Simulation summary

DFT-r2SCAN run on Al3CoPd2Sc3 [P-62m, no. 189] finished: formation energy = -0.7 eV/atom
r2SCAN+rVV10 run on CdF4Tl2 [P-3m1, no. 164] finished: formation energy = -2.1 eV/atom
DFT-PBE run on HgTe [Pa-3] finished: formation energy = -0.1 eV/atom; vs observed: HgTe (F-43m): formation enthalpy = -7.6 kcal/mol (298 K)
r2SCAN0 run on K2LiLuF6 [Fm-3m] finished: formation energy = -3.7 eV/atom
r2SCAN+rVV10 run on Cd3B2O4F4 [C2] finished: formation energy = -2.4 eV/atom
r2SCAN+rVV10 run on MnF4 [Fdd2] finished: formation energy = -2.5 eV/atom; vs observed: MnF4 (phase not stated): formation enthalpy = -1108 kJ/mol (298 K)
DFT-r2SCAN run on Al3Zr4 [P6/mmm, no. 191], nonmagnetic calculation finished: formation energy = -0.5 eV/atom
r2SCANh run on ScAlO3 perovskite [Pnma] finished: formation energy = -3.6 eV/atom
DFT-r2SCAN run on FeH8Sr [I-4m2, no. 119] finished: formation energy = -0.2 eV/atom
DFT-PBE run on As2C3V5 [R-3m, no. 166] finished: formation energy = -0.5 eV/atom
DFT-PBE run on Cs2EuMg2Te4 [Ibam, no. 72] finished: formation energy = -1.1 eV/atom
r2SCAN+U run on FePtF6 [R-3] finished: formation energy = -2.0 eV/atom
r2SCAN+U run on FeI4K [P4/nbm, no. 125] finished: formation energy = -0.7 eV/atom
DFT-r2SCAN run on BaUSb2N [P4/nmm] finished: formation energy = -1.1 eV/atom
DFT-r2SCAN run on MgPt2U [Fm-3m, no. 225] finished: formation energy = -0.8 eV/atom
r2SCAN+rVV10 run on lead zirconate titanate 50/50 (Pb2ZrTiO6) [R3, no. 146] finished: formation energy = -2.7 eV/atom
DFT-r2SCAN run on MgFe2Cr3O8 [R-3m] finished: formation energy = -2.3 eV/atom
r2SCAN+rVV10 run on RbRuBr3 [Pm-3m] finished: formation energy = -0.8 eV/atom
r2SCAN+rVV10 run on Hg6B8O15 [P2/c] finished: formation energy = -1.9 eV/atom
DFT-PBE run on Ag3As2Cs3 [R-3m, no. 166] finished: formation energy = -0.4 eV/atom
DFT-r2SCAN run on FePtSb [F-43m, no. 216] finished: formation energy = -0.2 eV/atom
DFT-r2SCAN run on CoGaH5Li [P2_1/m, no. 11] finished: formation energy = -0.1 eV/atom
r2SCAN+rVV10 run on Cs2F9Mg2Tl3 [I4/mmm, no. 139] finished: formation energy = -2.9 eV/atom
r2SCAN+rVV10 run on AlAsBeTe [Pmn2_1, no. 31] finished: formation energy = -0.5 eV/atom